The point defect Ge_Si (next to 2 Mo, 4 Pt and 2 Si) in MoPt2Si3 [Pmc2_1, #26] (site fraction 1/12) was studied in PBE (remark: doubtful: it includes the strain energy of another functional's geometry), where its substitution energy equals 0.6 eV.
A neutral C vacancy (site 2 of 3) in Ge2Si7C3 [Cm] (36-atom cell, from the pure elements) was studied in LDA (remark: doubtful: it includes the strain energy of another functional's geometry), where its energy of formation equals 0.2 eV.
Within PBE, the HfZrCN(11-20) surface [R3m, #160] (8.2 Å slab) is found to have a surface energy per unit area of 3.0 J/m2.
An isolated sheet of WMoO4 was studied in revPBE, where its ΔHf equals -1.8 eV/atom.
the TaVO5(100) surface [Pmn2_1, #31] (3.8 Å slab) was studied in revPBE, where its calculated energy gap equals 2.2 eV.
Within r2SCAN, the point defect H_N (next to 2 Hf and 4 Zr) in HfZrN2 [P4/mmm, #123] (site fraction 1/16) is found to have an a-axis lattice constant of 3.213 Å, a lattice constant c of 4.557 Å, an average of the 6 shortest interatomic distances from the doping site of 2.250 Å and a per-atom volume change ΔV/V0 of -0.082 %.
A slab model of the (10-10) surface of MgCd2Zn3O6 (film thickness ca. 10 Å, Miller–Bravais indices {11-20} in the hexagonal parent, Hg substitution at the outermost Cd positions) was studied in LDA, where its IP equals 6.4 eV.
Within PBE, Pd5CdAs [P4/mmm] is found to have a density of states within about 0.4 eV of the Fermi energy of 0.383 states/eV per atom.
the tetragonal LaOCl(100) surface [P4/nmm, #129] (4.1 Å slab) was studied in WC, where its IP equals 7.0 eV.
Within r2SCAN+D3(BJ), cotunnite-type CaH2 [Pnma, #62] is found to have a calculated energy gap of 3.5 eV.
Within PBEsol, an isolated sheet of WSeTe (remark: doubtful) is found to have an E_vac − E_CBM of 3.9 eV.
Ca2Ir3O8 [R-3m, #166] was studied in PBEsol, where its ΔHf equals -1.5 eV/atom.